Computed values

[DFT (r2SCAN)] SiGe [Iba2], (100) surface, 10.2 Å film, hydrogen-capped: z_max − z_min of the non-H nuclei in the slab = 7.955 Å, closest contact distance among atoms other than hydrogen = 2.350 Å
[DFT-PBE] hexagonal diamond Si [P63/mmc], (0001) surface, 15.9 Å film, hydrogen-capped: z_max − z_min of the non-H nuclei in the slab = 13.48 Å, closest contact distance among atoms other than hydrogen = 2.355 Å
[DFT-PBE] Ge(110) surface, H-passivated thin film, t = 6.1 Å: z_max − z_min of the non-H nuclei in the slab = 3.970 Å, closest contact distance among atoms other than hydrogen = 2.470 Å